{"compound": "PbCuSm", "space_group": "P6_3mc", "method": "r²SCAN + SOC", "remark": "The undoped crystal's own electrons and holes change the coefficient by 10 μV/K or more up to 10²⁰ per cm³ at 300 K, up to 10²⁰ at 600 K and up to 10²¹ at 900 K, and the second set's often at heavier doping and lower temperature too. Those values, of which some even have their sign reversed, hang on the overlap, and on giving electrons and holes the same relaxation time. r2SCAN can close a real gap. In the DFT code and without spin-orbit coupling, HSE06 gives these bands no gap", "undoped carriers of each sign (300 K) [per cm³]": 3.2e+20, "undoped carriers of each sign (600 K) [per cm³]": 3.5e+20, "undoped carriers of each sign (900 K) [per cm³]": 4.1e+20}
{"compound": "TiPd2", "space_group": "I4/mmm", "system": "Pd 3d core level, reference: palladium, in space group 225", "method": "r²SCAN", "binding energy from the Fermi level [eV]": 336.20, "binding energy shift [eV]": 1.12, "initial state part of the shift [eV]": 0.58, "screening part of the shift [eV]": 0.54}
{"compound": "AlGaCu2Te4", "space_group": "I-4", "method": "r²SCAN+rVV10 and r²SCAN", "strongest Raman line [cm-1]": 135, "strongest Raman line percent of area": 56, "strongest Raman line efficiency [×10⁻⁹ per cm per sr]": 11000, "total Raman efficiency [×10⁻⁹ per cm per sr]": 21000, "mean electronic permittivity": 9.99}
{"compound": "Ba3SeS2", "space_group": "Immm", "system": "at a temperature of 300 K", "method": "r²SCAN+rVV10", "lattice thermal conductivity within one 100 nm grain (a) [W/(m K)]": 3.2, "lattice thermal conductivity within one 100 nm grain (b) [W/(m K)]": 3.1, "lattice thermal conductivity within one 100 nm grain (c) [W/(m K)]": 2.7}
{"compound": "MgBa2SbAs", "space_group": "Cmc2_1", "system": "at a temperature of 300 K", "method": "r²SCAN+rVV10", "lattice thermal conductivity within one 100 nm grain (a) [W/(m K)]": 1.2, "lattice thermal conductivity within one 100 nm grain (b) [W/(m K)]": 0.61, "lattice thermal conductivity within one 100 nm grain (c) [W/(m K)]": 1.1}
{"compound": "ScMgCuSe3", "space_group": "Cmcm", "method": "r²SCAN", "rms displacement at 298 K (Sc, a) [Å]": 0.099, "rms displacement at 298 K (Sc, b) [Å]": 0.107, "rms displacement at 298 K (Sc, c) [Å]": 0.113, "rms displacement at 298 K (Se, a) [Å]": 0.108, "rms displacement at 298 K (Se, b) [Å]": 0.096, "rms displacement at 298 K (Se, c) [Å]": 0.103}
{"compound": "V2P", "space_group": "Pnma", "method": "r²SCAN", "thermal expansion at 300 K (a) [ppm/K]": 13.3, "thermal expansion at 300 K (b) [ppm/K]": 7.6, "thermal expansion at 300 K (c) [ppm/K]": 3.3}
{"compound": "GaBiCa2O6", "space_group": "P2_1/c", "system": "at a temperature of 300 K", "method": "r²SCAN", "median free path (heat carriers) [nm]": 27, "median speed (heat carriers) [km/s]": 3.2, "median lifetime (heat carriers) [ps]": 6.7}